{"formula": "MnC10O2N8H8", "sg": "P-1", "xc": "r2SCAN+rVV10 shifted to the HSE06 gap", "refractive index at 589 nm (at 36° from a)": 1.58, "refractive index at 589 nm (at 39° from b)": 1.82, "refractive index at 589 nm (at 32° from c)": 2.69}
{"formula": "rhombohedral cobalt zirconium fluoride CoZrF₆", "sg": "R3̄m, #166", "xc": "r2SCAN+U", "hole mass (in the ab plane) [m_e]": 33, "hole mass (along c) [m_e]": 29}
{"formula": "hexagonal Cd₅(PO₄)₃Cl", "sg": "P6₃/m, #176", "xc": "DFT-r2SCAN", "bulk modulus [GPa]": 100}
{"formula": "cubic chromium platinum boride Cr₂Pt₆B", "sg": "Fm3̄m, #225", "xc": "DFT-r2SCAN", "reflectance (450 nm) [%]": 59, "reflectance (550 nm) [%]": 65, "reflectance (633 nm) [%]": 62, "reflectance (650 nm) [%]": 62}